DFT results

According to r2SCAN+rVV10 shifted to the HSE06 gap, FrPu2Cl6 (C2/m) has a nb(589 nm) of 1.58, a refractive index at 589 nm in a direction 30° from the a axis of 1.79 and a 589 nm refractive index for polarization 31° off the c-axis of 1.82.

At the r2SCAN+rVV10 shifted to the HSE06 gap level, C5H8ClN5O6 (P-1) shows a refractive index at 589 nm in a direction 51° from the a axis of 1.53, an index of refraction at 29° to the b-axis for a wavelength of 589 nm of 1.85 and a 589 nm refractive index for polarization 39° off the c-axis of 2.03.

At the r2SCAN+rVV10 shifted to the HSE06 gap level, BiInS3 (Ama2) shows an index of refraction for a-polarized light (589 nm) of 3.35, a nb(589 nm) of 3.39 and a n (E ∥ c, λ = 589 nm) of 3.22.

According to r2SCAN shifted to the HSE06 gap, CaIn2SnO6 (R3) has a refractive index perpendicular to the c axis at 589 nm of 2.00 and a n (E ∥ c, λ = 589 nm) of 1.96.

According to r2SCAN shifted to the HSE06 gap, CsCrUO6(OH)·H2O (P21/c) has a 589 nm refractive index for polarization 21° off the c-axis of 1.88, a refractive index at 589 nm in a direction 43° from the a axis of 1.89 and a nb(589 nm) of 1.89.

At the r2SCAN+U shifted to the HSE06 gap level, BaFe2CmO5 (P4/mmm) shows a refractive index perpendicular to the c axis at 589 nm of 2.47 and a n (E ∥ c, λ = 589 nm) of 0.77.

According to r2SCAN shifted to the HSE06 gap, YScTeO6 (P-31c) has a refractive index perpendicular to the c axis at 589 nm of 1.94 and a n (E ∥ c, λ = 589 nm) of 1.86.

At the r2SCAN+rVV10 shifted to the HSE06 gap level, C4H3N5 (P21/c) shows a refractive index at 589 nm nearly parallel to a* of 1.61, a nb(589 nm) of 1.91 and a 589 nm refractive index for polarization 8° off the c-axis of 2.13.

According to r2SCAN+U+rVV10 shifted to the HSE06 gap, CsHg2MnBr8 (P-1) has a refractive index at 589 nm in a direction 46° from the a axis of 1.69, a 589 nm refractive index for polarization 24° off the c-axis of 2.08 and an index of refraction at 41° to the b-axis for a wavelength of 589 nm of 2.73.

According to r2SCAN+rVV10 shifted to the HSE06 gap, thallium bismuth selenide (TlBiSe2) (R-3m) has a refractive index perpendicular to the c axis at 589 nm of 5.39 and a n (E ∥ c, λ = 589 nm) of 5.09.

According to r2SCAN+rVV10 shifted to the HSE06 gap, BaAgP (P63/mmc) has a refractive index perpendicular to the c axis at 589 nm of 4.36 and a n (E ∥ c, λ = 589 nm) of 3.46.

According to r2SCAN shifted to the HSE06 gap, LiZnVO4 (Imma) has an index of refraction for a-polarized light (589 nm) of 2.19, a nb(589 nm) of 2.17 and a n (E ∥ c, λ = 589 nm) of 2.17.